DFT results

formula; case; functional; remark; lowest-energy charge state over the entire InAs bandgap [e]
an In dangling bond (backed by two As and two O) with added F near the interface of Al2O3 on In-terminated InAs(001); 1.0 Å into the InAs from interface 1, the upper cation-terminated (001) face of InAs against Al2O3; DFT-r2SCAN; "one site in one model; shallow levels aren't counted; a lower structure may be missing; the passivant also bonds to other atoms"; 0.00